Calculated properties

Calculations on NiCuTe (space group F-43m) with PET-OMat-S (machine-learned potential) yield a v$_{L}$ (polycrystal) of 3.934 km/s, a transverse wave speed c$_{T}$ in a polycrystalline solid of 1.469 km/s and a θ$_{D}$^el of 193.4 K. With DFT-PBEsol, we obtain for Zr3WSi2 (space group Fmm2) a v$_{L}$ (polycrystal) of 6.116 km/s, a transverse wave speed c$_{T}$ in a polycrystalline solid of 3.605 km/s and a θ$_{D}$^el of 459.3 K.